r2SCAN on HSE06 geometries predicts that a complex of a sulfur atom occupying an oxygen lattice site and a tungsten atom occupying a hafnium lattice site (S_O–W_Hf) in baddeleyite-type hafnium dioxide (charge 0, spin 1, on the O site with 3 Hf at a mean 2.08 Å, about C1 symmetry, nucleus: W with 6 O at 2.07 to 2.18 Å and 1 S at 2.28 Å, part of the defect and with the most spin) (remark: transition-metal guests' couplings missed their lab check; the orbital term is left out, and may be large; the isotropic part lacks core polarization; in a test radical the isotropic part was over 25% off the all-electron value) has an anisotropic ¹⁸³W hyperfine coupling constant b (A∥ = a + 2b) of 8.69 MHz.

HSE06 on r2SCAN geometries gives an O atom (bonded to 4 Zn; 2.75 Å from the defect) at an O vacancy holding one H (charge -1; as H on metal; the missing O was bonded to 1 In and 3 Zn; nearest metals Zn at 1.3 Å, In at 2.0 Å, Zn at 2.1 Å, Zn at 2.3 Å and Zn at 3.1 Å) in amorphous indium zinc oxide with an atomic In:Zn ratio of 1:3 (remark: such values missed their lab check; a learned potential made the glass; it may ionize in a larger cell; metals trap two of the electrons, and in HSE06 such forms are almost never as stable as charge +1) an oxygen-17 quadrupolar coupling C_Q of 1.42 MHz.

DFT (r2SCAN) predicts that O at a vacancy of Al near Al on Zr's site in Zr4Al3 (P6/mmm) (one Zr(2d) atom replaced) (remark: not checked against measurements) has a formation energy relative to that of interstitial O next to a vacancy of Zr, vacancy on the 2d Zr site of -0.40 eV.

r2SCAN+rVV10 predicts that an O atom (in CO; bonded to C) of the adsorbed product of the step W(CO)6 → W(CO)5* + CO* on clean Pt(111) (θ = 0.94 nm⁻²) (remark: the program warned about the relaxation's electronic state; the product may have lower forms) has an O-C bond distance of 1.18 angstrom and a Δz above the uppermost heavy atom of the adsorbate-free surface of 2.6 angstrom.

LAK on r2SCAN geometries gives an O atom (bonded to 1 In, 1 Ga and 1 Zn; 3.34 Å from the defect) at an O vacancy with one H 4.0 Å away (charge -1; as H on metal; the missing O was bonded to 2 Ga and 2 Zn; the metals nearest to the vacant site are Ga at 1.3 Å, Zn at 1.8 Å, Zn at 2.0 Å, Zn at 3.1 Å and Ga at 3.6 Å) in amorphous In-Ga-Zn-O (In:Ga:Zn = 1:3:6) (remark: such values missed their lab check; a learned potential made the glass; metals trap two of the electrons, and in HSE06 such forms are almost never as stable as charge +1; includes a lasting rearrangement of the glass) an oxygen-17 quadrupolar coupling C_Q of 4.44 MHz.

PBE0-D4//rev-vdW-DF2 predicts that solid Cr(C5H5)(allyl)(CO)2 (ordered representation of a disordered molecular crystal, in space group P21/c, primitive cell containing 8 formula units) (remark: the same calculation in rev-vdW-DF2 missed its lab check on differences between like compounds) has a static energy of sublimation ΔE_sub, phonons and molecular vibrations excluded of 82.3 kJ mol⁻¹, a ΔH_sub(298 K) of 76.4 kJ mol⁻¹ and a DFT-D4 dispersion term in the electronic sublimation energy of 82.0 kJ mol⁻¹.

harmonic transition-state theory on r2SCAN+rVV10//rev-vdW-DF2 predicts that dissociation of adsorbed SiCl4 into SiCl3* and Cl* on the Co/Si-terminated (100) surface of CoSi at a Cp precoverage of 1.9 nm⁻² (surface cell area 1.56 nm²) (remark: the same calculation in rev-vdW-DF2 missed its lab check on clean surfaces' barriers; DFT didn't follow the whole path; the slab's lower magnetic state isn't used; may be too fast, as any rise to the separated fragments isn't counted) has a 200 °C forward rate constant, log10(k/s⁻¹) of 8.0, a 300 °C forward rate constant, log10(k/s⁻¹) of 8.8 and a 400 °C forward rate constant, log10(k/s⁻¹) of 9.4.

r2SCAN ΔSCF gives a hydroxyl's O at interstitial H (charge -1; with two electrons trapped on metals) in amorphous InGaZnO4 of low density (5.24 g/cm³) (remark: a learned potential made the glass; without the cell's charged background, about 0.2 eV higher per unit of positive charge; some sites may ionize in a larger cell; some sites aren't minima in HSE06; most sites include a lasting rearrangement of the glass; most sites are probably less stable than at charge +1) an average O 1s binding energy of the 7 sites bonded to 1 In and 1 Zn minus the average for O in the defect-free film of 0.78 eV and an average O 1s binding energy of the 4 sites bonded to 1 In and 2 Zn minus the average for O in the defect-free film of 1.25 eV.

DFT (r2SCAN) gives an oxygen atom occupying an arsenic lattice site (O_As) in zinc-blende aluminium arsenide (F-43m) (charge -1, Cs symmetry, atom: the defect's O, with 3 Al as neighbours) a largest principal self-force constant with all other atoms frozen of 16.1 eV/Å², a self-force constant along the middle principal axis with the rest of the lattice frozen of 8.46 eV/Å² and a smallest eigenvalue of the on-site force-constant matrix with all other atoms held fixed of 4.36 eV/Å².

DFT (r2SCAN) gives a free-standing 0.77 nm diameter [10-10] nanowire of Re (P63/mmc) (15 atoms per repeat, 300 K, current along the wire) (remark: not checked against measurements) a Sharvin conductance at a Fermi-level offset of -0.2 eV of 4.24 G₀, a Sharvin conductance at a Fermi-level offset of -0.1 eV of 2.68 G₀, a Sharvin conductance at a Fermi-level offset of +0.1 eV of 4.14 G₀ and a Sharvin conductance at a Fermi-level offset of +0.2 eV of 5.62 G₀.

DFT (r2SCAN) predicts that an O atom (bonded to 2 Ga and 1 Zn; 2.46 Å from the defect) at interstitial H (charge +1; as a hydroxyl; nearest metals Ga at 2.3 Å, Zn at 2.4 Å, Ga at 2.5 Å, Ga at 2.5 Å and Zn at 2.6 Å) in amorphous Ga-Zn oxide (Ga:Zn = 2:1) (remark: such values missed their lab check; a learned potential made the glass) has an oxygen-17 quadrupolar coupling C_Q of 5.39 MHz and a ηQ of 0.46.

r2SCAN+rVV10 predicts that a C atom (in C4H13N2OSn; bonded to 3 H and N; one of 4 alike) of the adsorbed product of the step O-Sn(NMe2)3* + H2O → O-Sn(NMe2)2(OH)* + HNMe2 (earlier: Sn(NMe2)4 binds at O-H and loses NMe2 as HNMe2) on hydroxylated wurtzite ZnO(0001) with a bridging OH density of 5.6 × 10¹⁴ cm⁻² (θ = 0.92 nm⁻²) (remark: the slab has an unscreened polarization field; the product may have lower forms) has a minimum C–H bond length of 1.09 angstrom, a distance from C to its farthest bonded H neighbor of 1.10 angstrom, a C-N bond distance of 1.45 angstrom and a Δz above the uppermost heavy atom of the adsorbate-free surface of 3.8 angstrom.

HSE06 on r2SCAN geometries predicts that InGaZnO4 (space group R3m) doped with 3.1×10²¹ cm⁻³ Sb on 25% of the Zn sites (Ga/Zn layered crystal (distinct Ga and Zn layers), neutral dopant superlattice, pristine r2SCAN lattice constants, dopant site symmetry 1, without spin-orbit coupling) (remark: this method missed its lab check; the host is distorted throughout the cell; another form is close in energy, and other methods may prefer it) has a computed Δ(EC − EV) of the pristine host with the same density n of jellium-compensated electrons of -0.244 eV, an optical band gap widening (undoped host, same electron concentration, jellium background) of 1.878 eV, a m*_opt (undoped host + jellium, same electron concentration) of 0.610 m0 and an unscreened plasma frequency of the undoped host with the same number of electrons in a jellium background of 2.63 eV.

r2SCAN with semicore states predicts that an O atom (bonded to 2 In and 2 Zn at 1.99 to 2.17 Å) in amorphous indium zinc oxide with an atomic In:Zn ratio of 1:1 (undefected host, quenched structure no. 6) (remark: such values missed their lab check; a learned potential made the glass; the sign means little, as η is near 1) has an oxygen-17 quadrupolar coupling C_Q of -2.73 MHz.

HSE06-D3(BJ)//r2SCAN+rVV10 predicts that the reaction Ta-N-H* + Si2Cl6 → Ta-N-Si(SiCl3)Cl2* + HCl (next cycle's ligand exchange; following N-H* + TaCl5 → N-TaCl4* + HCl and then N-TaCl4* + NH3 → N-TaCl3(NH2)* + HCl and then N-TaCl3(NH2)* + NH3 → N-TaCl2(NH2)2* + HCl and then N-TaCl2(NH2)2* + NH3 → N-TaCl(NH2)3* + HCl and then N-TaCl(NH2)3* + NH3 → N-Ta(NH2)4* + HCl; the grafted Ta is bonded to one NH of the surface; SiCl3 = trichlorosilyl) on β-Si3N4(0001) with 6.0 NH2 and 6.0 NH per nm² (1.50 nm² cell) has a computed gap between the highest occupied and lowest unoccupied levels of the unreacted thin slab (surface states included) of 4.10 eV, a slab HOMO energy vs. vacuum before reaction of -4.96 eV and a vacuum-aligned lowest empty level of the slab before the surface reaction of -0.86 eV.

harmonic transition-state theory on optB88-vdW//rev-vdW-DF2 predicts that SiH3N(CH3)2(ads) → N(CH3)2(ads) + SiH3(ads) on NbSi2(10-12) (Si termination, Si precoverage 13.7 nm⁻²) (surface cell area 1.53 nm²) (remark: the same calculation in rev-vdW-DF2 missed its lab check on clean surfaces' barriers; the surface itself rearranges; the layer has a lower arrangement that the search missed) has a 200 °C forward rate constant, log10(k/s⁻¹) of 6.8, a 300 °C forward rate constant, log10(k/s⁻¹) of 7.8 and a 400 °C forward rate constant, log10(k/s⁻¹) of 8.5.

DFT-PBEsol gives the band of the bend of SiH bonded to three Mo (the higher in wavenumber of 2 such; one mode per cell) at the reacting site after the step SiH3(NiPr2) → SiH3* + NiPr2* on bare Mo(110) (1.1 nm² cell) (remark: such values missed their lab check in r2SCAN+rVV10; the product may have lower forms) a harmonic frequency ω of 630 1/cm.

PW6B95-D3(BJ)//ωB97X-D3(BJ) gives the gas-phase ligand-exchange reaction WBr5 + BCl3 → WBr4Cl + BBrCl2 (remark: not checked against measurements; strong spin-orbit coupling is left out) a transition-state enthalpy at 298 K relative to the separated reactants, doublet path, step 2 of 2 of 11.5 kJ mol⁻¹.

RPBE on r2SCAN+rVV10 geometries predicts that a shorted capacitor of wurtzite Al0.67Sc0.33N (0001) between W(110) electrodes (8 cation planes thick, ordered alloy with zigzag chains of the rarer cation, bcc W strained to fit the film, abrupt single-domain model, with 1/3 N added for each outermost cation at its top interface, polarized toward the top interface) (remark: the same calculation in HSE06 missed its lab check) has a conduction-band offset from the electrode Fermi level (P away from the interface) of 0.82 eV, an n-type Schottky barrier with polarisation pointing towards the interface of 1.43 eV, a Φp (P pointing away from the interface) of 2.18 eV and a Schottky barrier for holes ΦBp (P toward the contact) of 1.57 eV.

HSE06 ΔSCF on r2SCAN+rVV10 geometries predicts that a Si atom (in Cl2Si; bonded to 2 Cl, and to 3 O of the surface) of the adsorbed product of the step O-H* + O-SiCl3* → (O)2SiCl2* + HCl (earlier: SiCl4 binds at O-H and loses Cl as HCl) on hydroxylated α-Al2O3(0001), with 15.3 bridging OH per nm² (coverage 0.73 per nm²) (remark: not checked against measurements; the product may have lower forms) has a Si 2p3/2 chemical shift referenced to the silicon atom bonded to 4 Cl in the free SiCl4 molecule of -3.26 eV.

r2SCAN+rVV10 gives the reaction (O)2AlCl* + H2O → (O)2Al(OH)* + HCl (co-reactant's ligand exchange; following O-H* + AlCl3 → O-AlCl2* + HCl and then O-H* + O-AlCl2* → (O)2AlCl* + HCl; the grafted Al is bonded to two O and one OH of the surface) on OH-terminated amorphous SiO2 (4.1 OH nm⁻²) (1.45 nm² supercell) (remark: one patch of a glass that a learned potential made) a reaction-induced change in the cell's outward surface dipole, with any gaseous byproduct removed, relative to the surface before the step of 0.31 e Å.

LAK on r2SCAN geometries predicts that an O atom (bonded to 3 In and 1 Ga at 1.94 to 2.22 Å) in amorphous In-Ga oxide (In:Ga = 3:1) (defect-free, quenched sample 5) (remark: such values missed their lab check; a learned potential made the glass) has an oxygen-17 quadrupolar coupling C_Q of -1.53 MHz.

RPBE//rev-vdW-DF2 gives NH3 adsorbed on the MeCp-precovered Ir(211) surface (1.6 MeCp/nm²) (surface cell area 1.82 nm²) (remark: the same calculation in rev-vdW-DF2 missed its lab check on clean surfaces) a surface binding energy of the adsorbate, Eb (negative if bound) of -0.60 eV.

LAK on r2SCAN geometries gives heavily silicon-doped BAs (F-43m, 1.1×10²¹ dopant atoms/cm³ on 3.12% of the arsenic sites) (periodically repeated neutral dopants, lattice constants fixed at the undoped r2SCAN values, no SOC) (remark: the same calculation in HSE06 missed its lab check) a computed host band gap change from the same number of free holes alone (jellium countercharge, no dopant atoms) of 0.018 eV, a m*h,opt of the undoped host at matched carrier density with jellium compensation of 0.358 m0 and an unscreened plasma energy of the pristine host with as many holes and a uniform compensating background charge of 2.10 eV.